Calculated properties

According to HSE06 with spin–orbit coupling, P-doped a-Ti0.50(Si,Ge)0.50/Si0.5Ge0.5 contact sample 12 (dopant on Si site 2, plane 2, coordination: 2 Ge + 2 Si) has an impurity segregation energy from the bulk of -0.68 eV and a change in electron Schottky barrier height of -0.678 eV. According to r2SCAN (VASP, unrelaxed), the Se-doped a-Ti0.50Si0.50/Si contact (sample 14, dopant on Si site 1 in plane 2, with 4 Si neighbors) has an impurity segregation energy from the bulk of -1.34 eV and a change in electron Schottky barrier height of -0.300 eV. According to HSE06 with spin–orbit coupling, Sn-doped a-Ti0.50(Si,Ge)0.50/Si0.5Ge0.5 contact sample 13 (dopant on Si site 1, plane 3, coordination: 1 Ge + 3 Si) has an impurity segregation energy from the bulk of 0.17 eV and a change in electron Schottky barrier height of 0.061 eV. According to HSE06 with spin–orbit coupling, the Sn-doped a-Mo0.33Si0.67/Si contact (sample 2, dopant on Si site 1 in plane 4, with 4 Si neighbors) has an impurity segregation energy from the bulk of 0.01 eV and a change in electron Schottky barrier height of -0.165 eV. According to HSE06 with spin–orbit coupling, the Sb-doped a-Ti0.50Si0.50/Si contact (sample 14, dopant on Si site 4 in plane 5, with 4 Si neighbors) has an impurity segregation energy from the bulk of -0.49 eV and a change in electron Schottky barrier height of -0.790 eV. According to r2SCAN (our DFT code, on VASP's structure, k points: 4), the B-doped a-Ti0.50Ge0.50/Ge contact (sample 1, dopant on Ge site 2 in plane 2, with 4 Ge neighbors) has an impurity segregation energy from the bulk of 0.2 eV and a change in electron Schottky barrier height of 0.195 eV. According to HSE06 with spin–orbit coupling, substitutional P on Si site 3 (4 Co and 2 Si neighbors) in layer 1 of the a-Co0.50Si0.50/Si interface (sample 1) has an impurity segregation energy from the bulk of -0.9 eV and a change in electron Schottky barrier height of -0.08 eV. According to HSE06 with spin–orbit coupling, selenium substituted for silicon at site 2 (next to 3 Ge and 1 Si) in atomic plane 3 of wide sample 3 of an amorphous Ti0.50(Si,Ge)0.50 contact on Si0.5Ge0.5 has an impurity segregation energy from the bulk of -1.43 eV and a change in electron Schottky barrier height of -0.447 eV. According to HSE06 (VASP, unrelaxed, k points: 2), B-doped a-Ti0.50(Si,Ge)0.50/Si0.5Ge0.5 contact sample 13 (dopant on Si site 1, plane 2, coordination: 1 Ge + 3 Si) has an impurity segregation energy from the bulk of -0.27 eV and a change in electron Schottky barrier height of 0.320 eV. At the r2SCAN (VASP, relaxed, k points: 6) level, Ga for Ge in plane 5 (site 3, with 1 Ge and 3 Si as neighbours) at a contact of amorphous Ti0.50(Si,Ge)0.50 on Si0.5Ge0.5, sample 13 shows an impurity segregation energy from the bulk of -0.09 eV, a change in electron Schottky barrier height of 0.582 eV and a volume increase due to the dopant of -1.55 Å^3. According to r2SCAN (our DFT code, on VASP's structure, k points: 4, spin orbit: False), the In-doped a-Ti0.33Si0.67/Si contact (sample 4, dopant on Si site 2 in plane 2, with 4 Si neighbors) has an impurity segregation energy from the bulk of -0.77 eV and a change in electron Schottky barrier height of 0.213 eV. At the HSE06 with spin–orbit coupling level, As-doped a-Ti0.50(Si,Ge)0.50/Si0.5Ge0.5 contact sample 12 (dopant on Si site 2, plane 3, coordination: 2 Ge + 2 Si) shows an impurity segregation energy from the bulk of -0.79 eV and a change in electron Schottky barrier height of -0.920 eV. At the r2SCAN (VASP, relaxed, cutoff ev: 450) level, B for Si in plane 4 (site 4, with 4 Si as neighbours) at a contact of amorphous Ti0.50Si0.50 on Si, sample 14 shows an impurity segregation energy from the bulk of -0.56 eV, a change in electron Schottky barrier height of 0.518 eV and a volume increase due to the dopant of -11.3 Å^3. At the HSE06 with spin–orbit coupling level, Al in place of Ge in the film of an a-Ti0.50(Si,Ge)0.50-on-Si0.5Ge0.5 contact (site 15 of wide sample 3, coordination 6 Ti + 1 Ge + 1 Si) shows an impurity segregation energy from the bulk of -0.2 eV and a change in electron Schottky barrier height of 0.001 eV. At the HSE06 with spin–orbit coupling level, the P-doped a-Ti0.50Si0.50/Si contact (sample 14, dopant on Si site 1 in plane 3, with 4 Si neighbors) shows an impurity segregation energy from the bulk of -0.33 eV and a change in electron Schottky barrier height of -0.170 eV. According to HSE06 with spin–orbit coupling, the Sn-doped a-Hf0.50Si0.50/Si contact (sample 2, dopant on Si site 1 in plane 4, with 4 Si neighbors) has an impurity segregation energy from the bulk of 0.1 eV and a change in electron Schottky barrier height of 0.072 eV.